Calculated properties

Crystal  Symmetry  Method  Mean distance from Hg to its 12 nearest neighbours [Å]
ZrPt4Hg2Au2  Imm2  DFT (r2SCAN)  2.922
orthorhombic ordered VZn1.5Hg0.5Ga  No. 69  DFT (r2SCAN)  2.753